With transition-state theory on rev-vdW-DF2//r2SCAN+rVV10 (no better than guessing on published processes), we obtain for the initial uptake of HfCl4 after the inhibitor CF3COOH (100 Pa; a full layer wherever it stays) on clean copper (111) versus OH-terminated amorphous SiO2 (4.1 OH/nm²) (p_precursor = 10 Pa) (remark: this method missed its lab check on sticking probabilities; first steps on ideal surfaces, not a film's selectivity; one patch of a glass that a learned potential made; the limits are for a further step that takes 1 s or no time; the slab has a lower form; this approach missed its lab check on selectivity; uptake on Cu(111) is rough) a lower limit of the common logarithm of the Cu(111)-to-SiO2 uptake-rate ratio at 350 °C of -10.1 and an orders of magnitude by which uptake on Cu(111) is faster than on SiO2 at 350 °C, upper limit of 0.9.